PBEsol+D3(BJ) gives a S_Br center in Mg₄AsBr₃Cl₂ (P31m, trigonal) (site fraction 1/9) a total magnetic moment per cell of 1 Bohr magnetons and a max. atomic spin moment ms of 0.232 Bohr magnetons.
LDA gives silica(010) (Pna2₁, orthorhombic) (17.8 Å thick layer) (remark: doubtful: it includes the strain energy of another functional's geometry) a surface energy of 2.08 J/m². In experiments on SiO2 (phase not stated), the mean surface energy is 0.287 J/m² (surface free energy in vacuo).
optB88-vdW gives a neutral Sb interstitial in Sb2Se2Te (R3m) (35-atom cell, from the pure elements) (remark: doubtful: it includes the strain energy of another functional's geometry) a formation energy E_f of 3.61 eV.
PBEsol predicts that body-centered tetragonal indium(001) (6.5 Å thick layer) has a surface energy of 0.52 J/m². Measurements on In (I4/mmm) find a mean surface energy of 0.63 J/m² (generally measured just below melting point).